Calculated properties

Task: estimate the RS-DDH result for C6H7N3O3 [P21/c] (+1.6% biaxial strain in the (001) plane, other dimensions held).
Answer: theoretical VBM–CBM gap 5.9 eV